At the hybrid DFT (HSE06) level, Cr(Se2O5)(HSeO3) (space group P21/c) shows a calculated direct gap Eg^dir of 4.71 eV. At the r2SCAN+U+rVV10 level, KYCuBr6 (space group C2) shows a volume per atom of 32.5 Å³ per atom. According to DFT (r2SCAN), K3PaF7 (space group Cm) has an unsigned on-site spin magnetic moment (Pa, w/ SOC) of 0.72 μB and a total spin moment (SOC included) of 0.94 μB per formula unit. According to DFT (r2SCAN), Ba2Ga2Sn3 (space group C2/m) has a CIELAB lightness of 80, an a* coordinate in CIELAB color space of -4, a CIELAB b* of 2 and a CIELAB chroma C* of 4.